Calculated properties

At the HSE level, PbGe₃ (space group No. 122) shows a lowest Γ-point phonon frequency excluding acoustic modes (imaginary reported as negative) of 46.96 cm-1.

At the GGA-PBEsol level, WGe₂ (space group No. 139) (+1% uniaxial strain along [110], other dimensions held) shows a lowest Γ-point phonon frequency excluding acoustic modes (imaginary reported as negative) of 161.2 cm-1.

According to r²SCAN, CsNiH (space group No. 63) has a lowest Γ-point phonon frequency excluding acoustic modes (imaginary reported as negative) of 39.37 cm-1.

At the GGA-PBEsol level, Au3Cd2 (space group I4/mmm) (on the lattice of Au3Ag2) shows a lowest Γ-point phonon frequency excluding acoustic modes (imaginary reported as negative) of 48.63 cm-1.

According to GGA-PBEsol, LuSbSe (space group No. 139) (remark: doubtful: differences from other cells or methods may come from unequal k-meshes, smearings or other settings) has a lowest Γ-point phonon frequency excluding acoustic modes (imaginary reported as negative) of 45.15 cm-1.

At the PET-OMAD-S (machine-learned potential) level, VHfMoC₃ (space group No. 164) shows a lowest Γ-point phonon frequency excluding acoustic modes (imaginary reported as negative) of 78.67 cm-1.

According to GGA-PBEsol, HfNbTiN₃ (space group No. 149) has a lowest Γ-point phonon frequency excluding acoustic modes (imaginary reported as negative) of 132.8 cm-1.

According to PET-OMat-S (machine-learned potential), LaNi₂Ga (space group No. 194) has a lowest Γ-point phonon frequency excluding acoustic modes (imaginary reported as negative) of 48.22 cm-1.

At the r2SCAN+D3(BJ) level, β-GaSe (space group No. 194) (+2% biaxial strain in the (10-10) plane, other dimensions held) shows a lowest Γ-point phonon frequency excluding acoustic modes (imaginary reported as negative) of 13.44 cm-1.

At the HSE03 level, SrNi (space group No. 194) shows a lowest Γ-point phonon frequency excluding acoustic modes (imaginary reported as negative) of 42.16 cm-1.

According to GGA-PBEsol, BaIn₂O₂ (space group No. 141) (on the lattice of BaAu2O2) has a lowest Γ-point phonon frequency excluding acoustic modes (imaginary reported as negative) of -312.1 cm-1.

According to HSE, HfFeCoGa (space group No. 216) has a lowest Γ-point phonon frequency excluding acoustic modes (imaginary reported as negative) of 196.8 cm-1.

At the GGA-PBEsol level, Ga₃BNAs₃ (space group No. 25) shows a lowest Γ-point phonon frequency excluding acoustic modes (imaginary reported as negative) of 61.83 cm-1.

At the PET-OMAD-S (machine-learned potential) level, Ga3Al5As4Bi4 (space group R3m) (remark: metallic, and in good metals electrons carry most of the heat; the lattice part leaves out scattering by electrons, so may be too high) shows a lowest Γ-point phonon frequency excluding acoustic modes (imaginary reported as negative) of 20.03 cm-1, a mean phonon thermal conductivity κph at a temperature of 300 K of 4.482 W m-1 K-1, a κL perpendicular to c at 300 K of 5.356 W m-1 K-1, a κL,c(300 K) of 2.736 W m-1 K-1 and an average lattice thermal conductivity of the isotopically pure crystal at 300 K of 4.499 W m-1 K-1.

According to GGA-PBEsol, YZrTaO₆ (space group No. 102) (on the lattice of ScZrTaO6) has a lowest Γ-point phonon frequency excluding acoustic modes (imaginary reported as negative) of -70.14 cm-1, a ⟨ε∞⟩ of 4.973, a n∞ (orientational average) of 2.230 and a refractive index difference ne − no of 0.086.

According to GGA-PBEsol, MgY₂GeO₆ (space group No. 148) has a lowest Γ-point phonon frequency excluding acoustic modes (imaginary reported as negative) of 80.22 cm-1, a ⟨ε∞⟩ of 4.299, a n∞ (orientational average) of 2.073 and a refractive index difference ne − no of -0.047.

According to BEEF-vdW, K2BeO2 (space group I4/mmm) has a lowest Γ-point phonon frequency excluding acoustic modes (imaginary reported as negative) of 84.65 cm-1.

At the GGA-PBEsol level, TiV₂Mn₃ (space group No. 123) shows a lowest Γ-point phonon frequency excluding acoustic modes (imaginary reported as negative) of 120.1 cm-1.

According to rev-vdW-DF2, ZrRh2Au (space group P4/mmm) has a lowest Γ-point phonon frequency excluding acoustic modes (imaginary reported as negative) of 123.1 cm-1.

According to rVV10, Zr₃S₅Se (space group No. 8) has a lowest Γ-point phonon frequency excluding acoustic modes (imaginary reported as negative) of 59.22 cm-1.

According to r²SCAN, IrNiCuAl₃ (space group No. 99) has a lowest Γ-point phonon frequency excluding acoustic modes (imaginary reported as negative) of 110.7 cm-1.

According to r²SCAN, SrCaSb (space group I4/mmm) (at 2 GPa) has a lowest Γ-point phonon frequency excluding acoustic modes (imaginary reported as negative) of 68.23 cm-1.

According to r²SCAN, PtAu2 (space group C2/m) has a lowest Γ-point phonon frequency excluding acoustic modes (imaginary reported as negative) of 72.63 cm-1.

At the PET-OMat-S (machine-learned potential) level, BaSrZnP₂ (space group No. 36) shows a lowest Γ-point phonon frequency excluding acoustic modes (imaginary reported as negative) of 56.55 cm-1, a mean phonon thermal conductivity κph at a temperature of 300 K of 1.029 W m-1 K-1 and an average lattice thermal conductivity of the isotopically pure crystal at 300 K of 1.032 W m-1 K-1.